rutile SnO$_{2}$, iron dopant on a tin site, charge -1, 5 unpaired electrons | DFT (PBEsol) | smallest eigenvalue of the on-site force-constant matrix of Fe: 8.8 eV/Å² | middle eigenvalue of the on-site force-constant matrix of Fe: 10.3 eV/Å² | maximum principal value of the onsite force-constant tensor Φ$_{ii}$ of the iron atom: 15.7 eV/Å²
Ge, iron in an interstitial position, neutral, 2 unpaired electrons | DFT (r2SCAN) (remark: sensitive to a small gap between the defect's levels) | isotropic on-site force constant of Fe: 3.1 eV/Å²
AlN, iron in an interstitial position, charge +3, 1 unpaired electron | hybrid DFT (HSE06) | smallest eigenvalue of the on-site force-constant matrix of Fe: 21.9 eV/Å² | middle eigenvalue of the on-site force-constant matrix of Fe: 29.8 eV/Å² | maximum principal value of the onsite force-constant tensor Φ$_{ii}$ of the iron atom: 29.8 eV/Å²